First-principles data

crystal  space group  case  theory  remark  result
strontium niobium aluminum oxide Sr₃NbAl₂O₉  P3̄m1  Vac_Sr⁰ (site 2 of 2), 45 atoms/cell  HSE  -  electronic density of states near the Fermi level (within about 0.4 eV) 0.343 states/eV per atom
hafnium zirconium tantalum selenide HfZr₂TaSe₈  P2/m  Vac_Se⁰ (site 2 of 4), 24 atoms/cell  rVV10  -  electronic density of states near the Fermi level (within about 0.4 eV) 0.387 states/eV per atom
Ca-Zn-Sn compound Ca₂ZnSn  P4/mmm  -  r²SCAN  -  electronic density of states near the Fermi level (within about 0.4 eV) 0.379 states/eV per atom
MnP-type tungsten monophosphide  -  Ag_W, on 1 of 16 sublattice sites  HSE  -  electronic density of states near the Fermi level (within about 0.4 eV) 0.327 states/eV per atom
Cu-In-Sn-Bi compound Cu₄InSn₂Bi  Pmm2  -  SG4  -  electronic density of states near the Fermi level (within about 0.4 eV) 0.331 states/eV per atom; mixing enthalpy with respect to Pmm2 Cu₄Sn₃Bi and Pmm2 Cu₄In₃Bi -10.01 meV atom⁻¹
Mg-Cu-Ga compound Mg₂Cu₃Ga  P6₃/mmc  Hg_Ga, on 1 of 6 sublattice sites  GGA-PBEsol  -  electronic density of states near the Fermi level (within about 0.4 eV) 0.293 states/eV per atom
MgTi3C  Pm-3m  Sn substituting for Mg, 1 in 8  r²SCAN  -  electronic density of states near the Fermi level (within about 0.4 eV) 0.589 states/eV per atom
Ba-Mg-Ag compound Ba₂MgAg₂  P4/mbm  Vac_Ag⁰, 30 atoms/cell  r²SCAN  -  electronic density of states near the Fermi level (within about 0.4 eV) 0.739 states/eV per atom
nickel digermanide (NiGe₂)  Fm3̄m  Ge_Ni⁰, 24 atoms/cell  LDA  -  electronic density of states near the Fermi level (within about 0.4 eV) 0.394 states/eV per atom
ordered Sc₂Co₃In₀.₅Ga₀.₅  P3̄m1  -  rev-vdW-DF2  doubtful  electronic density of states near the Fermi level (within about 0.4 eV) 1.216 states/eV per atom; near-E_F spin polarization -14.52 %; largest on-site spin moment 0.219 Bohr magnetons
calcium palladium antimonide CaPd₂Sb  Pnma  -  LDA  -  electronic density of states near the Fermi level (within about 0.4 eV) 0.335 states/eV per atom
Nb-Pt-Au compound Nb₂Pt₉Au  P4/mmm  Vac_Pt⁰ (site 1 of 4), 24 atoms/cell  r²SCAN  -  electronic density of states near the Fermi level (within about 0.4 eV) 0.497 states/eV per atom